Computed values

The (001) surface of NaHF2 (Pnnm) (5.2 Å film) was studied in DFT-r2SCAN, where its ionisation energy equals 8.19 eV.

an ordered InP<sub>0.5</sub>Sb<sub>0.5</sub>(010) slab (Cm, No. 8) (4.4 Å thin film) was studied in DFT-HSE06, where its ionisation energy equals 5.43 eV.

a N<sub>2</sub>Ru(001) slab (Pnnm, No. 58) (5.3 Å thin film) was studied in DFT-HSE06, where its ionisation energy equals 3.57 eV.

a Br<sub>3</sub>FrMn(10-10) slab (P6<sub>3</sub>/mmc, No. 194) (13.2 Å thin film) was studied in DFT-r2SCAN (remark: not the ground state), where its ionisation energy equals 5.02 eV.

Within DFT-r2SCAN, the (100) surface of Tl3In2I5 (C2/m) (14.0 Å film) (remark: doubtful: the cells may differ in a second way, such as a distortion that only some of them made, so their differences needn't come from the stated change) is found to have an ionisation energy of 5.51 eV.

an ordered Na<sub>0.8</sub>Li<sub>0.2</sub>I(100) slab (Immm, No. 71) (8.9 Å thin film) was studied in BEEF-vdW, where its ionisation energy equals 5.97 eV.

a Br<sub>2</sub>Cl<sub>4</sub>K<sub>2</sub>Ru(100) slab (I4/mmm, No. 139) (10.4 Å thin film) was studied in r²SCAN+D3(BJ)-ATM, where its ionisation energy equals 6.12 eV.

Within r²SCAN+rVV10, a sheet of MgGeF4 (P1) (1 layer) is found to have an ionisation energy of 7.43 eV.

an Al<sub>2</sub>As<sub>4</sub>In<sub>3</sub>Sb(100) slab (Imm2, No. 44) (8.5 Å thin film) was studied in DFT-PBEsol, where its ionisation energy equals 4.91 eV.

Within HSE12s, an ordered Cd<sub>0.5</sub>Hg<sub>0.5</sub>Te(001) slab (Pnma, No. 62) (18.0 Å thin film) is found to have an ionisation energy of 5.34 eV.

Within DFT (LDA), a Cd<sub>3</sub>Cl<sub>2</sub>O<sub>2</sub>(001) slab (P2<sub>1</sub>/c, No. 14) (6.0 Å thin film) is found to have an ionisation energy of 6.72 eV.

Within DFT-r2SCAN, a Sc<sub>2</sub>Te<sub>3</sub>(010) slab (C2/m, No. 12) (12.2 Å thin film) is found to have an ionisation energy of 5.18 eV.

a rutile O<sub>2</sub>Pb(110) slab (14.1 Å thin film) was studied in r²SCAN+rVV10, where its ionisation energy equals 7.79 eV.

The (100) surface of Ba4SbTe2Cl (I4/mmm) (13.7 Å film) was studied in DFT (LDA), where its ionisation energy equals 3.53 eV.

an ordered CdSe<sub>0.2</sub>Te<sub>0.8</sub>(100) slab (I-4m2, No. 119) (9.1 Å thin film) was studied in PBEsol+D3, where its ionisation energy equals 5.38 eV.

A (110) film of MgGeO3 (about 8 Å thick) was studied in DFT-HSE06, where its ionisation energy equals 7.37 eV.

Within DFT-HSE06, a (11-20) film of GaAl3P3As (about 10 Å thick (on the ordered crystal's own axes), with Sb for the outermost As) is found to have an ionisation energy of 5.90 eV.

Within DFT-HSE06, an As<sub>4</sub>CdIn<sub>4</sub>Se(11-20) slab (R3m, No. 160) (6.5 Å thin film) is found to have an ionisation energy of 5.38 eV.

A two-dimensional (2D) nanosheet of In<sub>2</sub>S<sub>3</sub> (Pbam, No. 55) (1-layer-thick film) was studied in mTASK, where its ionisation energy equals 6.85 eV.

a Pb<sub>5</sub>SnTe<sub>6</sub>(010) slab (C2/m, No. 12) (20.4 Å thin film) was studied in DFT-r2SCAN, where its ionisation energy equals 4.56 eV.

an AsIn<sub>5</sub>NP<sub>3</sub>(010) slab (Cm, No. 8) (6.1 Å thin film) was studied in DFT-r2SCAN, where its ionisation energy equals 5.28 eV.

a Cu<sub>2</sub>HfSe<sub>3</sub>(110) slab (C2/m, No. 12) (11.2 Å thin film) was studied in DFT-r2SCAN, where its ionisation energy equals 5.47 eV.

A sheet of W2MoS4Te2 (Cm) (2 layers) was studied in rev-vdW-DF2 (remark: doubtful), where its ionisation energy equals 3.99 eV.

Within LAK, a scheelite-type CaMoO<sub>4</sub>(001) slab (I4<sub>1</sub>/a, No. 88) (11.3 Å thin film) is found to have an ionisation energy of 7.75 eV.